{"formula": "monoclinic hafnium oxide", "sg": "P2₁/c", "case": "Nb at the Hf position neighboring an O monovacancy, charge 0, spin 1/2, on the O site with 4 Hf at a mean 2.20 Å, about C1 symmetry, nucleus: Nb with 6 O at 2.04 to 2.24 Å, part of the defect and with the most spin", "xc": "PBEsol on HSE06 geometries", "remark": "transition-metal guests' couplings missed their lab check; the orbital term is left out, and may be large", "anisotropic hyperfine constant b of ⁹³Nb (A∥ = a + 2b) [MHz]": -80.2}
{"formula": "polar Pca2₁ phase of HfO₂ with 6.25 cat.% Al and H on 3.12% of anion sites", "case": "stress-free, one quasi-random Hf30Al2O62H2 cell, single domain, axis 1 the long one and 3 along the polarization as counted from fluorite", "xc": "r²SCAN+rVV10", "remark": "not checked against measurements", "e33 [C/m²]": -1.69, "e31 [C/m²]": -1.78, "e32 [C/m²]": -1.54, "e15 [C/m²]": -0.31, "e24 [C/m²]": 0.62}